HSE06 predicts that SnBaF₆ (space group #225) (under biaxial strain of +0.8% in the (001) plane) has a calculated band gap Eg of 8.10 eV.